At the ωB97X-D3(BJ) level, gaseous ReF5 shows a μ of 0.00 D.

According to ωB97M-V//ωB97X-D3(BJ), the gas-phase reaction RuO4 + SiF(OSiH3)3 → RuO3(OSi(OSiH3)3)F (second reactant: a molecular model of a fluoride; surface modeled: silica) (remark: not checked against measurements; a species has a lower, rearranged form) has a ΔrH(298 K) of 138.7 kJ/mol, a ΔGr at 1 bar and 100 °C of 196.9 kJ/mol, a ΔGr at 1 bar and 200 °C of 213.4 kJ/mol, a ΔGr at 1 bar and 300 °C of 229.8 kJ/mol and a ΔGr at 1 bar and 400 °C of 246.1 kJ/mol.

At the PBEsol level, BaTiO3 [P4mm] (tetragonal perovskite structure, in tension along [100], other stresses relaxed) (remark: in r2SCAN the structure is unstable, or nearly so, even before it's strained) shows a σ_true (tension, ε = 1%) of 2.27 GPa, a σ_true (tension, ε = 2.5%) of 5.41 GPa, a σ_true (tension, ε = 5%) of 9.85 GPa, a σ_true (tension, ε = 7.5%) of 13.4 GPa, a σ_true (tension, ε = 10%) of 16.2 GPa and a σ_true (tension, ε = 12.5%) of 18.2 GPa.

According to transition-state theory on optB88-vdW//r2SCAN+rVV10, the reaction MoO2Cl2 → MoOCl2* + O* at a full inhibitor layer of (dimethylamino)trimethylsilane (bound by SiMe3(NMe2) → SiC5H14N* + ½ H2; 2.0 per nm²) on clean cobalt (0001) surface (surface cell area 1.47 nm², p = 10 Pa) (remark: not checked against measurements; its electronic state is in doubt; the product can fall back, so it assumes a further step that takes 1 s; with estimated vibrations) has a lg(r_net / s⁻¹) per site, competing pathways excluded, T = 250 °C of -7.4, a lg(r_net / s⁻¹) per site, competing pathways excluded, T = 400 °C of -5.7 and a lg(r_net / s⁻¹) per site, competing pathways excluded, T = 550 °C of -4.7.

At the r²SCAN level, an O atom (bonded to 1 Ga and 2 Zn at 1.81 to 2.01 Å) in gallium zinc oxide (amorphous, 1 Ga per 5 Zn) (no defects, quench #2) (remark: such values missed their lab check; a learned potential made the glass) shows a ¹⁷O QCC (C_Q) of 4.55 MHz and an EFG tensor asymmetry of 0.24.

At the r²SCAN level, an O atom (bonded to 1 In, 1 Ga and 1 Zn at 1.85 to 2.01 Å) in amorphous InGaZnO4 of low density (5.24 g/cm³) (defect-free, quenched sample 6) (remark: such values missed their lab check; a learned potential made the glass) shows a ¹⁷O QCC (C_Q) of 4.97 MHz and an EFG tensor asymmetry of 0.37.

At the rev-vdW-DF2 level, SiBrCl3/TiSi(210) (Si termination, lattice parameters b < c < a) (remark: this method missed its lab check) shows an energy of adsorption (negative = exothermic) of -0.67 eV and a formation energy relative to HCl(g), SiH4(g), HBr(g) and H2(g) of -3.78 eV.

At the scalar-relativistic ωB97M-V level, the beryllium–iodine neutral-atom pair in isolation (zero of energy at infinitely separated atoms, lowest electronic state obtained) (remark: not checked against measurements; the basis may hold a barely bound electron too tightly) shows an interatomic potential at 0.3 Å of 1740.3 eV.

According to harmonic transition-state theory on r2SCAN+rVV10//rev-vdW-DF2, the reaction Ti(NH3)Br3* → Ti(HBr)(NH2)Br2* on N/Ti-terminated TiN(100) (remark: the same calculation in rev-vdW-DF2 missed its lab check on barriers; further bonds break past the saddle) has a log10 kf(200 °C) in s⁻¹ of -5.9, a log10 kf(300 °C) in s⁻¹ of -2.6, a log10 kf(400 °C) in s⁻¹ of -0.2 and a 300 °C reverse rate constant, log10(k/s⁻¹) of 7.6.

At the ωB97M-V/C-PCM//B3LYP-D4 level, the silicon nitride wet-etch step in which water, aided by H3PO4, cleaves the Si-N bond of the model cluster SiF3-N(SiH3)2 in aqueous solution (plus 3 explicit H2O, etchant conc. 1 M, proceeding associatively) (remark: this method missed its lab check) shows a ΔG(TS4) vs. separated reactants (Si–N cleavage, 25 °C) of 19.9 kJ/mol and a Gibbs energy ΔG of the post-reactive complex relative to the reactants at infinite separation (25 °C) of -1.5 kJ/mol.

At the transition-state theory on rev-vdW-DF2//r2SCAN+rVV10 level, the reaction Ta(NMe2)5 → Ta(NMe2)4* + NMe2* (with one of the surface's OH pulled off it and onto the Ta, so that the unit has no bond to the surface; Ta(NMe2)5 = pentakis(dimethylamido)tantalum) on non-crystalline HfO2 with 6.7 surface OH groups per square nanometer (surface cell area 1.19 nm², p = 10 Pa) (remark: this method missed its lab check on sticking probabilities; a lower, reacted state exists; one patch of a glass that a learned potential made; with estimated vibrations) shows a log10 of the forward rate constant from the adsorbed state (s⁻¹) at 250 °C of 1.2.

At the DD-r2SCAN level, oxygen-vacancy-assisted migration of oxygen-site fluorine in α-Al2O3 (path: the lowest for long-range travel, charge +1) (remark: a rival form or path lies close; not checked against measurements) shows a migration volume (positive if pressure raises the barrier) of 2.6 Å^3, a dE_m/dε for in-plane biaxial strain, (001) plane (ε > 0 in tension) of -179 meV/%, a lower limit over orientations of the slope of hopping barrier versus tensile strain, uniaxial loading along [100] of -81 meV/% and a highest change in migration barrier per unit tensile strain over all orientations, uniaxial stress along [100] of -31 meV/%.

At the RPBE-D3//r2SCAN+rVV10 level, trimethylgallium adsorbed on clean In0.5Ga0.5As(110) (coverage 0.69 per nm², reacted: split into GaC2H6 (on As) and CH3 (on Ga), 1 Ga-C bond opened) (remark: the same calculation in r2SCAN+rVV10 missed its lab check; the alloy is an ordered stand-in; other products may be lower) shows an adsorption energy with surface reaction, referenced to the gas-phase molecule (exothermic negative) of -1.14 eV.

At the transition-state theory on r2SCAN+rVV10 (no better than guessing on published processes) level, the initial uptake of bis(ethylbenzene)molybdenum after the inhibitor bis(dimethylamino)dimethylsilane (100 Pa; a full layer wherever it stays) on adsorbate-free W(110) against non-crystalline Si3N4 with 4.3 NH2 and 4.3 NH per square nanometre (p_precursor = 10 Pa) (remark: this method missed its lab check on sticking probabilities; first steps on ideal surfaces, not a film's selectivity; one patch of a glass that a learned potential made; the slab has a lower form; this approach missed its lab check on selectivity; uptake on Si3N4 is rough; uptake on W(110) is rough) shows a log10 of the W(110)/Si3N4 uptake rate ratio at 150 °C of 8.3, a log10 of the W(110)/Si3N4 uptake rate ratio at 250 °C of 6.8 and a log10 of the W(110)/Si3N4 uptake rate ratio at 350 °C of 5.7.

At the ωB97X-D3(BJ) level, the bimolecular gas-phase abstraction step SiH3 + SiCl4 → SiH3Cl + SiCl3 shows a doublet TS entropy relative to isolated reactants (T = 298 K, p = 1 bar) of -109.1 J/(mol K) and a zero-point vibrational energy contribution to the enthalpy of activation from separated reactants along the doublet path of 2.9 kJ/mol.

According to r2SCAN with a full core hole, an O atom (neighbours Ga at 1.87 Å (which has 5 O), Ga at 1.88 Å (5 O), Zn at 2.01 Å (5 O)) in amorphous In-Ga-Zn oxide (In:Ga:Zn = 1:2:1) (defect-free, quenched sample 1, 1 eV broadening, energy scale calibrated to ZnO's measured peak) (remark: such values missed their lab check; a learned potential made the glass) has a X-ray absorption onset E_onset at the O K edge (0.25 Mb criterion) of 531.83 eV, an O K-edge XAS intensity-weighted average energy (IWAE, 528–548 eV) of 539.16 eV, an O K-edge XAS peak position (1st of 5 peaks) of 533.7 eV, a hν at the 2nd of 5 O K-edge absorption maxima of 536.7 eV, a hν at O K-edge XAS peak 3 of 5 of 539.3 eV and an O K-edge XANES peak energy (peak 4 of 5) of 543.2 eV.

According to r²SCAN, the polar Pca2₁ phase of Hf0.5Zr0.5O2 with 6.25 cat.% La and compensating vacancies on 1.56% of O sites (εxx = εyy = +1% referred to the polar phase's (001) plane, this phase's own lowest-energy orientation, one SQS realization, Hf15Zr15La2O63) (remark: not checked against measurements) has an energy referenced to the polar Pca21 film of -5.2 meV per formula unit.

According to a collision-limit estimate on r2SCAN-D4//PBE0-D3(BJ) with Lindemann falloff, the gas-phase reaction Al(CH3CH2CH2CH2)(CH3)2 → Al(CH3)2 + CH3CH2CH2CH2 (remark: not checked against measurements) has a log10 of the upper-bound first-order rate constant (s⁻¹) at 300 °C under 100 Pa of N2 of -7.4.

At the scalar-relativistic Hartree-Fock level, an isolated pair of neutral Mn and Ni atoms (lowest electronic state found, relative to the separate atoms) (remark: not checked against measurements) shows an interatomic potential at 0.25 Å of 7582.8 eV, an interatomic potential at 0.3 Å of 4891.6 eV, an interatomic potential at 0.35 Å of 3331.6 eV, an interatomic potential at 0.4 Å of 2367.1 eV, an interatomic potential at 0.45 Å of 1637.7 eV and an interatomic potential at 0.5 Å of 1140.2 eV.

According to r2SCAN+rVV10, the reaction Mg(C5H5)2(g) + H* → MgC5H5* + C5H6(g) (exchange with a surface group; the molecule's C atom bonds to the surface group's H atom, and the rest of the molecule stays on the surface) at a surface Ga atom on In0.25Ga0.75N(0001) surface with hydrogen adatoms (θ(H) = 3/4, in-plane cell area 1.11 nm²) (remark: one random arrangement of the alloy) has a zero-point correction to the activation barrier (from an intermediate) of -0.08 eV, a ΔZPE of the transition state relative to the separated reactants of -0.05 eV, a ZPE correction to the adsorption energy of the unreacted adsorbed state of 0.03 eV and a zero-point energy correction to the reaction energy from the separated reactants to the separated products of 0.05 eV.

At the rev-vdW-DF2//r2SCAN+rVV10 level, the reaction AlCl3(g) → AlCl2* + Cl* (dissociative adsorption) at two bonded surface atoms (bare Si and bare Si) on H-covered Si(110) surface, apart from the reacting sites (lateral cell area of 1.25 nm²) (remark: r2SCAN+rVV10 missed its lab check on barriers; a higher saddle may lie on the way; the saddle covers only a later part of the step) shows an activation energy from the start of the reaction path of 0.02 eV, an ETS relative to separated reactants of -1.94 eV and a reverse barrier of 0.02 eV.

At the RPBE//rev-vdW-DF2 level, the dissociation of adsorbed cyclo[CH(O)CHCHCHCH] into adsorbed Cp and O on W(110) (remark: not checked against measurements) shows an energy change of the surface reaction, each species adsorbed on its own of -1.52 eV.

At the PBEsol level, the anatase polymorph of TiO2 doped substitutionally with 1 B (for Ti) and interstitially with 1 H per 8 formula units (lowest-energy configuration found, relaxed to zero stress, space group P1, parent anatase axes with a ≤ b, single domain at 0 K and constant strain) (remark: the same calculation in r2SCAN+rVV10 missed its lab check; the cell is polar, so this may be a frozen ferroelectric's response) shows a smallest principal component of the static permittivity tensor of 20.7, a principal static dielectric constant ε2 (ε1 ≤ ε2 ≤ ε3) of 50.0 and a largest principal static dielectric constant of 58.8.

According to PBEsol, Hf0.5Zr0.5O2 in the tetragonal P42/nmc structure with Al replacing 6.25% of the cations, charge-balanced by vacancies on 1.56% of the O sites (εxx = εyy = 0% referred to the polar phase's (001) plane, this phase's own lowest-energy orientation, one SQS realization, Hf15Zr15Al2O63) (remark: not checked against measurements; the tetragonal cell is distorted, and is tetragonal only on average) has a shortest axis of the pseudocubic unit cell of 5.014 Å, an intermediate pseudocubic lattice constant of 5.072 Å and a longest pseudocubic lattice parameter of 5.230 Å.